| Compound | Functional | Reaction energy ΔE [kJ/mol] |
|---|---|---|
| H3C–SiH3 bond insertion by AlI | CCSD(T) (PySCF, basis: cc-pV(T+d)Z) | -65.65 |
| H3CH2Si–SH bond insertion by SiH(OH) | MP2 (Psi4, basis: jun-cc-pV(Q+d)Z) | -191.34 |
| H3Si–SiH2CH3 bond insertion by N(NH2) | MP2 (PySCF, basis: jun-cc-pV(Q+d)Z) | -339.53 |
| the insertion of GeH2 into H3Si-NH2 | MP2 (PySCF, basis: jun-cc-pV(Q+d)Z) | -116.06 |
| the insertion of SiH2 into H3Si-NH2 | ωB97M-V (PySCF, def2-TZVPD) | -210.18 |